[GGA-PBEsol] ordered Zr0.5Ti0.5O2 in #65: hole mass (harmonic mean over directions) = 1.983 m_e